Computed values

cleavage of a bond to Cl in SiClN(C(CH3)(NCH3))(CH3)* forming SiN(C(CH3)(NCH3))(CH3)* and Cl* on NiSi(111) terminated by a mixed Ni/Si layer / RPBE//rev-vdW-DF2 (remark: not checked against measurements) / reaction energy with each species adsorbed separately -1.31 eV
clean Cu(100), C atom (in C2H6N; bonded to 3 H and N; one of 2 alike) of the adsorbed product of the step SiMe3(NMe2) → SiMe3* + NMe2*, coverage = 0.99/nm2 / r2SCAN+rVV10 (remark: the product may have lower forms) / internuclear distance of the carbon-hydrogen bond 1.10 angstrom / internuclear distance of the carbon-nitrogen bond 1.46 angstrom / height z (z = 0 at the top heavy atom of the adsorbate-free surface) 2.6 angstrom
gaseous trifluoromethane (CHF3), C atom (bonded to H and 3 F), isolated molecule / RPBE ΔSCF on r2SCAN+rVV10 geometries / C 1s XPS binding energy on the vacuum scale with single-line experimental calibration 298.72 eV / C 1s binding energy shift relative to C bonded to 4 H in gas-phase CH4 7.88 eV
gaseous ScH3⁻, doublet, anion of: scandium trihydride / ωB97X-D3(BJ) / zero-point energy 0.298 eV
amorphous Al2O3 surface at a coverage of 7.2 OH per nm², C atom (bonded to 3 H and B; C-B 1.62 Å; one of 2 alike) of intact adsorbed BMe3, coverage = 0.90/nm2 / PBEsol ΔSCF on r2SCAN+rVV10 geometries (remark: its lab check passed, but had no case like this; one small patch, and a learned potential made the glass; the surface is metastable, as it has a lower form) / BE(C 1s) relative to E_vac of the surface prior to adsorption (single-line experimental calibration) 288.29 eV
amorphous In-Zn oxide (In:Zn = 2:1), O atom (bonded to 4 In; 2.97 Å from the defect) at interstitial H (charge -1; as H on metal; nearest metals In at 1.8 Å, In at 2.1 Å, In at 2.7 Å, Zn at 3.1 Å and Zn at 3.4 Å) / r²SCAN (remark: not checked against measurements; a learned potential made the glass; usually not the lowest form at this charge; without the cell's charged background, about 0.2 eV higher per unit of positive charge; with the core hole its sign may differ) / initial-state chemical shift of the O 1s binding energy from its mean in the defect-free film 0.35 eV / initial-state chemical shift of the O 1s XPS binding energy from the same atom's defect-free value 0.08 eV
clean Mo(110), bis(cyclopentadienyl)dihydridomolybdenum adsorbed on a full inhibitor layer of acetic acid (bound by AcOH → C2H3O* + O* + ½ H2; 3.9 per nm²), less one molecule per cell,, at a gas pressure of 10 Pa, in a 1.54 nm² simulation cell / transition-state theory on r2SCAN+rVV10 (remark: not checked against measurements; with estimated vibrations) / log10 θeq of the intact molecule at 250 °C, neglecting reactions -1.2
diamond-cubic Ge (Fd-3m, no. 227), F_i defect, at the measured lattice, charge +1, C2 symmetry, local vibrational mode: the only one, an asymmetric Ge-F-Ge stretch / PBEsol / harmonic frequency calculated in the 64-atom host supercell with one k-point 465 cm^-1
cubic GaAs, B_Ga-H_i complex, charge 0, C3v symmetry, local vibrational mode: the 2nd highest of 4, a bend or wag of H across its bond to B, 2-fold degenerate / r²SCAN / fractional contribution of the defect's hydrogen atom to the kinetic energy of the mode 0.92 / fractional contribution of the defect's boron atom to the kinetic energy of the mode 0.07
ligand exchange between [HfF3(OH)3]²⁻ and HF in water (yielding [HfF4(OH)2]²⁻ + H2O) / ωB97M-V/SMD//B3LYP-D4 with 12 explicit outer waters (remark: not checked against measurements, and ωB97M-V/SMD's mean absolute error on binding constants is 1.8 log units) / log K at 25 °C 9.8 / standard reaction Gibbs energy at 25 °C -55.8 kJ/mol
NH2 adsorbed on Ru(0001) precovered with 1.9 (EtCp) per nm², 1.59 nm² cell / RPBE//rev-vdW-DF2 (remark: the same calculation in rev-vdW-DF2 missed its lab check on clean surfaces) / energy of formation from NH3(g) and H2(g) 0.11 eV
gas-phase reaction Mg(tBu)2 → MgH(tBu) + Me2C=CH2 / transition-state theory on CCSD(T)//PBE0-D3(BJ) (remark: not checked against measurements) / base-10 logarithm of the high-pressure limiting rate constant (in s⁻¹) at 200 °C -1.7 / base-10 logarithm of the high-pressure limiting rate constant (in s⁻¹) at 300 °C 1.1 / base-10 logarithm of the high-pressure limiting rate constant (in s⁻¹) at 400 °C 3.1
[SnCl(H2O)3]+ in water, seesaw, S = 0 / ωB97M-V/SMD//B3LYP-D4 with no outer waters / HOMO energy -9.867 eV / lowest virtual orbital energy εL (possibly a diffuse state) 0.505 eV / solvation energy ΔE_solv in implicit solvent -350.1 kJ/mol / molecular dipole moment referenced to the center of mass 10.74 D
the gas-phase dissociation HfCl2(NH2)⁻ → HfCl2⁻ + NH2 / ωB97M-V//ωB97X-D3(BJ) (remark: not checked against measurements) / 0 K dissociation energy 4.11 eV
single In-for-Mo substitution 3.1 Å under the terminating Si plane of tetragonal MoSi2(112) / RPBE on rescaled rev-vdW-DF2 geometries (remark: the same calculation in rev-vdW-DF2 missed its lab check on pure metals; metastable, as a structure with a displaced host atom lies lower) / E_subst for In replacing Mo, with μ(In) = E(InH3, gas) − (3/2)E(H2, gas) and μ(Mo) = E(solid Mo) per atom 2.32 eV / segregation energy relative to the equivalent site 5.0 Å below the surface (negative if this site is favored) -0.59 eV
gaseous Al(OH2), name: aquaaluminium / B2GP-PLYP-D3(BJ)//ωB97X-D3(BJ) (remark: not checked against measurements; a structure keeps a stray imaginary mode; the neutral has a lower form) / vertical ionisation energy (VIE) 5.01 eV / adiabatic ionization potential 5.00 eV / electron affinity (adiabatic, anion rearranged) 2.76 eV